1. bare (100) face of Si with tilted dimers in p(2×2) periodicity, one impact of a neutral 5 eV Cl atom, θi = 0° from the normal, aim point 0.1 Å off the topmost Si, impact parameter b = 0.10 Å (top Si) and 1.82 Å (Si, 1.4 Å deep), T_slab = 0 K: r²SCAN molecular dynamics (remark: not checked against measurements; one trajectory, not a mean) relaxed depth of the Cl that stays (below the host's highest atom, negative above it) -1.7 Å, number of the slab's bonds left broken (between the atoms that remain, after relaxing) 0.00
2. the gas-phase reaction W(NH2)6 → W(NH2)5 + NH2: PBE0-D3(BJ) (remark: not checked against measurements) bond dissociation enthalpy at 298 K 214.0 kJ/mol, reaction entropy at 298 K and 1 bar 201 J/(mol K)
3. hydrogenated a-SiCN containing 39 atom % H (Si36N22C28H54 supercell), one CH4 molecule, at the transition state in the bottleneck of one cell, centered 2.11 Å from the nearest atom of the unperturbed glass, shortest contact H···H 1.95 Å: r²SCAN+rVV10 (remark: the glass is a bond-switching model) harmonic wavenumber of the guest with the glass held still (7th highest mode) 1330 cm-1, harmonic wavenumber of the guest with the glass held still (8th highest mode) 1310 cm-1, harmonic wavenumber of the guest with the glass held still (9th highest mode) 1300 cm-1, harmonic wavenumber of the guest with the glass held still (10th highest mode) 330 cm-1, harmonic wavenumber of the guest with the glass held still (11th highest mode) 240 cm-1, harmonic wavenumber of the guest with the glass held still (12th highest mode) 190 cm-1
4. Al3Sc (Pm-3m), free-standing 0.61 nm thick (100) film, 3 atomic layers, both faces Al-terminated, with 6 N atoms/nm² adsorbed in an ordered layer on the top face: PBEsol on rescaled r²SCAN geometries (remark: not checked against measurements) adsorption energy per N atom (against ½ N2, negative if bound, without zero-point energy) -1.21 eV
5. Ru(0001), with a quarter layer of O in hcp hollows (2×2), surface Ru atom (bonded to 9 Ru, and to C of the adsorbate; 1.1 Å below the adsorbate-free surface's top heavy atom) beside the adsorbed product of the step Ru(dmbd)(CO)3 → Ru(dmbd)(CO)2* + CO* (dmbd = 2,3-dimethylbutadiene), coverage 0.99 per nm²: r²SCAN ΔSCF on r²SCAN+rVV10 geometries (remark: its lab check passed, but had no case like this; the product may have lower forms) core-level Ru 3d5/2 binding energy (from the Fermi level, calibrated to one measured line) 279.80 eV, core-level Ru 3d5/2 binding-energy shift (relative to the substrate's own line) -0.20 eV, initial-state part of the Ru 3d5/2 shift (relative to the substrate's own line) -0.41 eV, final-state (screening) part of the Ru 3d5/2 shift (relative to the substrate's own line) 0.21 eV
6. GaF3(01-12) slab at its fivefold-coordinated site, reaction Ga(TMEDA)* + 3 F* → Ga vacancy + GaF3(TMEDA)(g) (TMEDA = tetramethylethylenediamine) at a top Ga atom (originally bonded to 5 F), in-plane supercell area: 2.01 nm2: ωB97M-V//r²SCAN+rVV10 (remark: not checked against measurements) desorption energy of the etch product 5.58 eV
7. gaseous CH2=CHCN, name: acrylonitrile: ωB97M-V//ωB97X-D3(BJ) vertical ionization energy 10.85 eV, adiabatic ionization energy 10.61 eV
8. vacant O site with NH introduced, near the interface of amorphous HfO2 on amorphous In2O3, depth in a-In2O3 = 1.3 Å, relative to interface 1: HSE06 (remark: one site in one model; a metastable level; the glass itself may hold the carrier; the passivant doesn't stay bonded at the defect; a nearby site is lower; a lower state of another sort isn't counted; includes a wider rearrangement of the stack; its depth differs with its charge; this method missed its lab check) transition level above valence band of amorphous In2O3 (+3/+2) 1.42 eV
9. Al_Ni substitution at the Σ3 (111)[1-10] STGB in CsCl-type NiAl, with 1.76 solute atoms per square nanometre: PBEsol + Landauer transport (remark: the same calculation in r2SCAN missed its lab check on pure metals' clean boundaries; may not be converged) specific resistance added to the clean boundary's 0.069 fΩ m², specific resistance 0.748 fΩ m², mean electron reflection probability 44.8 %, Landauer conductance per area 0.5989 ×10¹⁵ S/m²
10. t-Hf0.5Zr0.5O2:Y (P42/nmc) with 6.25% Y on the cation sublattice and 1.56% charge-compensating V_O on the O sublattice, epitaxial constraint: polar phase (001), biaxial strain +3%, orientation of lowest energy for this phase, 1 SQS, Hf15Zr15Y2O63: PBEsol (remark: not checked against measurements; the tetragonal cell is distorted, and is tetragonal only on average) shortest edge of the pseudocubic cell 5.069 Å, middle edge of the pseudocubic cell 5.201 Å, longest edge of the pseudocubic cell 5.411 Å
11. gaseous NBr⁻, quartet, in loosely held pieces, anion of: nitrogen monobromide: B2GP-PLYP-D3(BJ)//ωB97X-D3(BJ) electronic energy of the doublet relative to the quartet 0.41 eV
12. the reaction cyclo[BBB]* → BBB* on Mo(110): RPBE//rev-vdW-DF2 (remark: not checked against measurements) reaction energy (each species adsorbed separately) -0.91 eV
13. pristine (100) surface of TiN, reaction [C2H3O2]* + Mo(PhEt)2 → [C2H3O2]Mo(PhEt)* + PhEt (Mo(PhEt)2 = bis(ethylbenzene)molybdenum) at a full inhibitor layer of acetic acid (bound by AcOH → C2H3O2* + ½ H2; 5.6 per nm²), less one molecule per cell,, 1.78 nm² periodic slab model: r²SCAN+rVV10 (remark: not checked against measurements; from a constrained structure, not a true saddle) transition-state energy (relative to the separated reactants) 2.38 eV, activation barrier (from the adsorbed state) 3.45 eV
14. a-TiO2 with an OH site density of 4.1 sites/nm², reaction HfCp(NMe2)3 → Hf(C5H5)(NMe2)2* + NMe2* (HfCp(NMe2)3 = (cyclopentadienyl)tris(dimethylamido)hafnium), 1.46 nm² periodic slab model: optB88-vdW//r²SCAN+rVV10 (remark: r2SCAN+rVV10 missed its lab check on barriers; a higher saddle may lie on the way; one patch of a glass that a learned potential made) transition-state energy (relative to the separated reactants) -1.78 eV
15. amorphous HfO2 with 6.7 OH per nm², reaction SiH4 → SiH3* + H*, 1.19 nm² cell: HSE06-D3(BJ)//r²SCAN+rVV10 (remark: not checked against measurements; one patch of a glass that a learned potential made; other bonds change too) reaction energy (from the separated reactants to the adsorbed products) 0.25 eV
16. CO2(ads) on NiSi2(111) with Si termination: rev-vdW-DF2 (remark: this method missed its lab check) adsorption energy (negative if bound) -0.27 eV, formation energy (against H2O(g), CH4(g) and H2(g)) 1.71 eV
17. the reaction CH3CHCH* → CH3CCH* + H* on W(110): harmonic transition-state theory on RPBE//rev-vdW-DF2 (remark: the saddle is mainly another motion than the bond's breaking) log10 of the forward rate constant in s⁻¹ (200 °C) 12.4, log10 of the forward rate constant in s⁻¹ (300 °C) 12.4, log10 of the forward rate constant in s⁻¹ (400 °C) 12.4, log10 of the backward rate constant in s⁻¹ (300 °C, per site at unit coverages) 0.0
18. cyclo[CH(O)CHCHCHCH]_ads → Cp_ads + O_ads on the (211) facet of Ir: optB88-vdW//rev-vdW-DF2 (remark: the same calculation in rev-vdW-DF2 missed its lab check) activation barrier from the adsorbed reactant 1.17 eV
19. non-crystalline HfF4, ligand transfer F* + Hhfac → hfac* + HF, which hands hfac to a top Hf atom (originally bonded to 6 F), in-plane supercell area: 1.39 nm2: ωB97M-V//r²SCAN+rVV10 (remark: not checked against measurements; one site of one small amorphous model) adsorption energy before reaction (negative if bound) -1.47 eV, reaction energy (from the separated reactants to the adsorbed products, before desorption) -0.07 eV, reaction energy (from the separated reactants to the separated products, in the surface's lowest form found) -0.68 eV
20. amorphous mixed oxide of indium, gallium and zinc in the atomic proportions 2:1:1, O atom (bonded to 2 In and 1 Ga; 3.22 Å from the defect) at an O vacancy (charge +2; the missing O was bonded to 4 In; nearest metals In at 2.1 Å, In at 2.5 Å, In at 2.6 Å, In at 2.7 Å and Zn at 3.6 Å): LAK on r²SCAN geometries (remark: such values missed their lab check; a learned potential made the glass) quadrupole coupling C_Q of ¹⁷O 4.19 MHz
21. the reaction Ta(C2H5)(CH3)3Cl* → Ta(CH3)3Cl* + C2H5* on Al-terminated Al3Ta(110): rev-vdW-DF2 (remark: this method puts whole depositions too far uphill) reaction energy (each species adsorbed separately) -0.89 eV
22. dissociative electron ionisation of an isolated YCl2I molecule into YCl2⁺, atomic iodine and 2 outgoing electrons: CCSD(T)//ωB97X-D3(BJ) (remark: not checked against measurements) thermochemical threshold energy at 0 K 10.46 eV
23. reaction SiH4* → SiH3* + H* on Ni-terminated δ-Ni2Si(100) (axes b < a < c) precovered with 1.9 (EtCp) per nm², periodic surface cell of 1.57 square nanometres: rev-vdW-DF2 (remark: this method missed its lab check on clean surfaces' barriers; the top lies below the separated reactants or products) reverse activation barrier from the separately adsorbed products -0.12 eV, energy of the transition state relative to the gas-phase reactant -1.29 eV
24. amorphous mixed oxide of indium, gallium and zinc in the atomic proportions 2:3:1, In atom (bonded to 6 O at 2.07 to 2.53 Å), sample 1, generated by quenching, no defect introduced: LAK on r²SCAN geometries (remark: such values missed their lab check, which had only other elements; a learned potential made the glass) quadrupole coupling C_Q of ¹¹⁵In -183 MHz